{"formula": "gaseous ScPhCl2", "case": "name: dichloro(phenyl)scandium", "xc": "ωB97M-V//ωB97X-D3(BJ)", "Sc(3d) character of the attached electron's orbital in the anion's rearranged structure [%]": 60, "Sc(4s) character of the attached electron's orbital in the anion's rearranged structure [%]": 24, "proportion of the rearranged anion's extra-electron orbital not accounted for by shells occupied in the isolated atoms [%]": 16, "√⟨r²⟩ for the orbital holding the added electron in the rearranged anion [Å]": 1.6}